| Crystal | System | Theory | Remark | Lowest deposition temperature within the ALD window, scanned from 50 to 400 °C [°C] |
|---|---|---|---|---|
| thermal atomic layer deposition of ruthenium from Ru(2,4-dimethylpentadienyl)2 and HCOOH on the Ru(10-11) surface | doses: 10 Pa for 2 s then 100 Pa for 10 s, with 5 s purges, dmpd: 2,4-dimethylpentadienyl | a mean-field microkinetic model on optB88-vdW//rev-vdW-DF2 (worse than guessing on published processes) | this model missed its lab check; the model has no sink for the precursor's carbon, so any that stays limits growth | 300 |